{"compound": "am-InGaZnO4", "system": "O atom (bonded to 2 In, 1 Ga and 1 Zn; 3.46 Å from the defect) at an O vacancy holding one H (charge -1; as H on metal; the missing O was bonded to 2 In, 1 Ga and 1 Zn; nearest metals In at 1.6 Å, In at 2.0 Å, Zn at 2.2 Å, Ga at 3.3 Å and Ga at 3.4 Å)", "method": "DFT (r2SCAN)", "remark": "not checked against measurements; a learned potential made the glass; metals trap two of the electrons, and in HSE06 such forms are almost never as stable as charge +1; without the cell's charged background, about 0.2 eV higher per unit of positive charge; with the core hole its sign may differ", "initial-state O 1s binding-energy shift (relative to its element's mean in the defect-free film) [eV]": -0.30, "initial-state O 1s binding-energy shift (relative to the same atom without the defect) [eV]": -0.24}